Simulation summary

Co6Nb6Ta (space group R-3m) was studied in DFT-r2SCAN, where its lowest zone-center optical phonon frequency (negative if imaginary) equals 85.50 cm^-1.